First-principles data

Formula	Symmetry	System	Functional	Result
La3Al3N2O6	Cm	-	GGA-PBEsol	lattice constant a 12.15 Å; lattice parameter b 5.846 Å; c lattice constant 7.157 Å
Ni2Cu5	C2/m	(100) surface, 4.0 Å film	GGA-PBE	specific surface energy 1.86 J m-2